DFT results

YPt₂Pd (space group P4/mmm); HSE06; density of states within about 0.4 eV of the Fermi level 0.469 states/eV per atom
MgCu₅O₈ (space group I-4m2), Au-on-Cu substitution (4-fold site), 1 out of 10; PBEsol (remark: not the ground state); density of states within about 0.4 eV of the Fermi level 0.686 states/eV per atom; spin polarisation near the Fermi level 26.78 %; net spin moment of the cell 11.4 μB; largest spin moment on one atom 0.704 μB
Ti₃WSi₈ (space group C222); optB86b-vdW; density of states within about 0.4 eV of the Fermi level 0.344 states/eV per atom
UFeC₂ (space group P4/nmm); v2-sregTM; density of states within about 0.4 eV of the Fermi level 0.958 states/eV per atom
BaSrPdAl (space group R3m), Ni-on-Al substitution, 1 out of 7; HSE12s; density of states within about 0.4 eV of the Fermi level 0.748 states/eV per atom
SrMgCu₂ (space group P6₃/mmc), neutral Cu on the Mg site, periodic cell with 32 atoms; rev-vdW-DF2; density of states within about 0.4 eV of the Fermi level 0.462 states/eV per atom
Pt₂Ni₃CuAl₆ (space group Cm), Ag-on-Pt substitution (next to 8 Al, 1 Cu, 4 Ni and 1 Pt), 1 out of 6; HSEsol; density of states within about 0.4 eV of the Fermi level 0.207 states/eV per atom
Ti8Ta8C15N (space group Fmm2); optB88-vdW; density of states within about 0.4 eV of the Fermi level 0.292 states/eV per atom
BaMg₂Ag₄Zn (space group R-3m), neutral Ag monovacancy (4-fold site), periodic cell with 32 atoms; r²SCAN; density of states within about 0.4 eV of the Fermi level 0.416 states/eV per atom
NaSrTa₂O₆ (space group Cmmm), neutral O monovacancy (site 3 of 3), periodic cell with 30 atoms; PBEsol (remark: doubtful: a label or description may not fit the structure that was computed); density of states within about 0.4 eV of the Fermi level 0.214 states/eV per atom
La₃Al₂ (space group P4/mbm), Ga-on-Al substitution, with 12.5% gallium; r²SCAN; density of states within about 0.4 eV of the Fermi level 1.092 states/eV per atom
CaRu₂C₂ (space group I4/mmm); r²SCAN; density of states within about 0.4 eV of the Fermi level 0.375 states/eV per atom
Ca₂MgPt₄Si₃ (space group P-4m2); r²SCAN; density of states within about 0.4 eV of the Fermi level 0.485 states/eV per atom
VPt₃Te₈ (space group P-3m1), Bi-on-Pt substitution (site 2 of 2), 1 out of 9; LDA; density of states within about 0.4 eV of the Fermi level 0.556 states/eV per atom; spin polarisation near the Fermi level 39.91 %; net spin moment of the cell 4.804 μB; largest spin moment on one atom 1.683 μB
Po (space group R-3m); r²SCAN; density of states within about 0.4 eV of the Fermi level 0.577 states/eV per atom
TiNb₂Ru₄Al (space group R-3m), neutral Ru on the Al site, periodic cell with 32 atoms; LDA; density of states within about 0.4 eV of the Fermi level 0.522 states/eV per atom
TiAl2 (space group Cmmm), Pb substituting for Al (site 3 of 3), 1 in 24; PBEsol; density of states within about 0.4 eV of the Fermi level 0.482 states/eV per atom
WMoC (space group P-3m1), neutral C monovacancy, periodic cell with 24 atoms; HISS; density of states within about 0.4 eV of the Fermi level 0.350 states/eV per atom
Au₇Al₃ (space group P6₃mc), neutral Al on the Au site (12-fold site), periodic cell with 40 atoms; SCAN+rVV10; density of states within about 0.4 eV of the Fermi level 0.284 states/eV per atom
Ti₃Si₂ (space group P4/mbm), neutral interstitial N, periodic cell with 30 atoms; r2SCAN+D3(BJ)-ATM; density of states within about 0.4 eV of the Fermi level 0.575 states/eV per atom
Y₃Si₄ (space group Cmcm), Ga-on-Si substitution (next to 3 Si and 6 Y), with 12.5% gallium; TASK; density of states within about 0.4 eV of the Fermi level 0.365 states/eV per atom
TaRuPtPd (space group Pmmm), neutral Ta monovacancy, periodic cell with 32 atoms; PBEsol; density of states within about 0.4 eV of the Fermi level 0.819 states/eV per atom
La₂Pt₈P (space group Cm); HISS; density of states within about 0.4 eV of the Fermi level 0.334 states/eV per atom
EuMg₂Sb₂ (space group P-3m1), As-on-Sb substitution, with 25% arsenic; PBEsol+U; density of states within about 0.4 eV of the Fermi level 0.028 states/eV per atom; spin polarisation near the Fermi level 63.35 %; net spin moment of the cell 14 μB; largest spin moment on one atom 6.749 μB